Formula, Case, Method, Remark, Result
monoclinic hafnium dioxide, "pair made of a Ti substitutional on Hf and a Mg substitutional on Hf (Ti_Hf–Mg_Hf), defect charge -1, electron spin 1/2, point symmetry ~C1", HSE06, this charge is never the stable one, net spin on all the Hf atoms -0.03 electrons; net spin on all the Mg atoms 0.00 electrons; net spin on all the O atoms 1.03 electrons; net spin on all the Ti atoms 0.00 electrons
zircon-type hafnium orthosilicate, "pair made of a Si-on-Hf antisite and a Si-on-Hf antisite (Si_Hf–Si_Hf), defect charge +1, electron spin 1/2, point symmetry ~C1", HSE06, -, net spin on all the Hf atoms -0.01 electrons; net spin on all the O atoms 1.01 electrons; net spin on all the Si atoms -0.01 electrons